{"formula": "ScY5AsS5", "sg": "P1, no. 1", "xc": "r2SCAN meta-GGA", "ρ [g/cm3]": 4.742, "avg. NN distance r_NN [Å]": 2.721, "lattice parameter a [Å]": 6.771, "unit cell dimension b [Å]": 6.773, "c-axis lattice parameter [Å]": 6.775, "mean interatomic distance between scandium and its 6 nearest neighbouring atoms [Å]": 2.702}
{"formula": "SnPd6Ca2", "sg": "P-3, no. 147", "case": "point defect Ca_Pd[0], 27-atom host supercell, chemical potentials taken from the elemental phases", "xc": "r2SCAN meta-GGA", "formation energy E_f [eV]": 0.19}
{"formula": "Bi2FeZr6", "sg": "P31m, no. 157", "case": "point defect Sb_Bi, site fraction 1/6", "xc": "OFR2", "remark": "doubtful: the cells may differ in a second way, such as a distortion that only some of them made, so their differences needn't come from the stated change", "electronic density of states near the Fermi level (within about 0.4 eV) [states/eV per atom]": 0.936}
{"formula": "BiScZrLa2Sb", "sg": "Imm2, no. 44", "xc": "r2SCAN meta-GGA", "transverse acoustic velocity v_T in polycrystalline form [km s⁻¹]": 2.037, "θ_D from the mean sound velocity [K]": 219.9}
{"formula": "InPd5Ge", "sg": "P4/mmm, no. 123", "case": "point defect Ag_Pd (12-fold site), site fraction 1/20", "xc": "r²SCAN+SOC", "remark": "doubtful: it includes the strain energy of another functional's geometry", "substitution energy [eV]": 0.31}
{"formula": "post-perovskite calcium stannate(110) surface", "case": "6.0 Å slab", "xc": "HSE06 hybrid DFT", "computed direct gap E_g,dir [eV]": 3.454}
{"formula": "Ti3SiO8", "sg": "P3m1, no. 156", "xc": "DFT (PBEsol)", "mean atomic volume [Å^3/atom]": 22.3}
{"formula": "Ir2LaB2C(100) surface", "sg": "I4/mmm, no. 139", "case": "5.8 Å slab", "xc": "r2SCAN meta-GGA", "avg. NN distance r_NN [Å]": 1.930, "film thickness t from the outermost nuclear positions [Å]": 3.930, "minimum nearest-neighbour distance [Å]": 1.478}